Within LDA on r²SCAN+rVV10 geometries, a free-standing ZrO2 slab (parent phase: polar orthorhombic Pca21, orientation: (001), cation layers: 12) (c-axis polarization, per 27 Å² cell: 1 extra F⁻ on the positive side, 1 F in place of O on the negative side) (remark: not checked against measurements; rough, as the bare film leaves this phase) is found to have an energy change relative to the clean slab per surface charge pair added, with HF uptake and H2O release (negative if favourable) of -2.679 eV. Within r²SCAN on r²SCAN+rVV10 geometries, a slab model of the tetragonal Hf0.5Zr0.5O2 (112) surface (P42/nmc, free-standing, 8 cation layers) (indices based on a 3.6 × 3.6 × 5.2 Å unit cell, alternating Hf/Zr layers, 1 substitution(s) of 2 Cl for one O per 37 Å² on each side) (remark: not checked against measurements; it may have no barrier to the lower form; rough, as the bare film leaves this phase; only metastable) is found to have an energy of the exchange reaction between the bare film and HCl, evolving H2O, per O replaced by 2 Cl (negative if exothermic) of -2.278 eV. a slab model of the tetragonal HfO2 (101) surface (P42/nmc, free-standing, 5 cation layers) (top and bottom surfaces each with 1 HF added per 45 Å², Miller indices of the 3.6 × 3.6 × 5.2 Å cell) was studied in r²SCAN+rVV10 (remark: not checked against measurements; the bare film is only metastable), where its [E(slab + n HF) − E(bare slab) − n E(HF)]/n equals -2.480 eV.